Relaxed structures from a DFT study of Al on Zr's site next to Cl on O's site in ZrO2 (P21/c)

They can include metastable forms and reference structures, such as a clean host or a free molecule. Learned potentials proposed many of the starting structures, and made any amorphous part.

A periodic cell (AlClO95Zr47, charge -1, net moment 1 μB), relaxed in HSEsol:
144
Lattice="-4.2413 -10.3586 -5.1965 4.2413 -10.3586 5.1965 -11.0873 5.1793 5.1965" pbc="T T T"
Zr -3.367 -10.189 -3.736
O -4.914 -9.055 -2.758
O -4.419 -6.539 -2.517
O -4.466 -11.706 -2.396
O -2.593 -14.673 -1.791
O -7.715 -9.497 -1.811
O -2.626 -9.525 -1.801
O -2.638 -4.368 -1.816
Zr -6.005 -10.577 -1.493
Zr -5.976 -5.424 -1.508
Zr -8.882 -7.985 -1.088
Zr -3.775 -8.003 -1.109
Zr -3.77 -13.183 -1.042
O -2.063 -17.25 -0.81
O -7.175 -12.079 -0.799
O -2.057 -12.092 -0.8
O -12.305 -6.883 -0.807
O -7.165 -6.937 -0.797
O -2.053 -6.932 -0.829
O -5.345 -14.296 -0.09
O -0.214 -14.291 -0.112
O -10.446 -9.086 -0.118
O -5.341 -9.109 -0.116
O -0.244 -9.1 -0.12
O -0.263 -3.959 -0.069
O -10.475 -3.927 -0.11
O -5.562 -3.95 -0.012
O -4.88 -11.625 0.147
O -4.854 -6.475 0.116
O -9.979 -6.435 0.1
O -3.033 -13.825 0.825
O -8.15 -8.629 0.82
O -3.037 -8.64 0.802
O -3.069 -3.454 0.754
O -13.299 -3.444 0.804
O -8.217 -3.396 0.852
Zr -1.325 -17.935 1.06
Zr -6.436 -12.733 1.104
Zr -1.309 -12.72 1.086
Zr -11.548 -7.557 1.074
Zr -1.325 -7.553 1.081
Zr -6.432 -7.541 1.094
Zr -11.551 -2.371 1.074
Zr -6.458 -2.356 1.112
Zr -1.277 -2.429 1.223
Zr -4.21 -15.338 1.528
Zr 0.901 -15.326 1.504
Zr -9.325 -10.141 1.516
Zr -4.222 -10.141 1.518
Zr 0.901 -10.112 1.47
Zr -9.336 -4.96 1.51
Zr -4.227 -4.963 1.505
Zr 0.909 -4.974 1.5
Zr -4.214 0.194 1.497
O -2.514 -16.468 1.795
O -7.606 -11.213 1.795
O -2.516 -11.224 1.786
O -12.694 -6.032 1.786
O -7.606 -6.017 1.782
O -2.496 -6.043 1.786
O -2.506 -0.911 1.79
O -7.631 -0.81 1.776
O -0.754 -14.249 2.45
O -5.779 -14.21 2.493
O -10.881 -9.016 2.486
O -5.784 -9.023 2.498
O -0.653 -9.038 2.486
O -0.651 -3.875 2.536
O -10.9 -3.834 2.486
O -5.778 -3.837 2.521
O -5.77 1.334 2.474
O -5.31 -16.878 2.704
O -10.407 -11.669 2.694
O -5.313 -11.693 2.725
O -0.217 -11.716 2.681
O -10.408 -6.509 2.701
O -5.312 -6.504 2.718
O -0.194 -6.522 2.703
O -10.436 -1.303 2.699
O -5.321 -1.321 2.702
O 1.741 -9.398 3.299
O -3.49 -14.694 3.417
O -8.56 -14.647 3.374
O -8.599 -9.514 3.435
O -3.48 -9.495 3.411
O -8.606 -4.33 3.421
O -3.451 -4.295 3.387
O -8.612 0.908 3.409
Zr -6.868 -15.757 3.681
Zr -11.959 -10.572 3.682
Zr -6.868 -10.573 3.705
Zr -1.759 -10.586 3.676
Zr -11.983 -5.394 3.672
Zr -6.877 -5.383 3.693
Zr -1.756 -5.418 3.695
Zr -12.006 -0.197 3.683
Zr -6.895 -0.168 3.662
Zr 0.224 -13.326 4.125
Zr -9.762 -13.181 4.096
Zr -4.652 -13.172 4.117
Cl 2.359 -12.036 4.086
Zr -9.749 -7.972 4.107
Zr -4.671 -7.989 4.12
Zr 0.49 -8.014 4.083
Zr -9.777 -2.783 4.086
Zr -4.654 -2.8 4.101
Zr -9.833 2.46 4.14
O -8.042 -1.71 4.336
O -8.037 -12.099 4.379
O -2.931 -12.1 4.38
O -8.013 -6.937 4.361
O -2.942 -6.908 4.382
O -11.295 -14.454 4.911
O -6.231 -9.086 5.109
O -1.094 -9.11 5.072
O -6.208 -3.914 5.077
O -10.849 -11.649 5.29
O -5.752 -11.601 5.31
O -0.645 -11.623 5.296
O -10.834 -6.428 5.287
O -5.733 -6.436 5.328
O -0.626 -6.449 5.303
O -10.854 -1.263 5.299
O -5.743 -1.232 5.285
O -10.74 3.711 5.565
O 1.221 -8.681 5.958
O -3.912 -8.619 5.999
O -9.053 -3.369 5.964
O -3.911 -3.444 5.992
O -8.983 1.681 5.986
O -9.051 -8.545 6.055
Zr -7.307 -2.328 6.229
Zr -2.183 -7.561 6.271
Zr -7.329 -7.475 6.326
Zr -5.114 -10.103 6.726
Zr -5.073 -4.966 6.702
O -8.351 -5.795 6.827
O -8.459 -11.187 6.938
O -3.363 -6.046 6.976
O -8.465 -0.85 6.978
O -6.635 -3.759 7.618
O -6.66 -8.939 7.709
O -6.234 -6.329 7.994
Al -7.675 -4.969 8.466
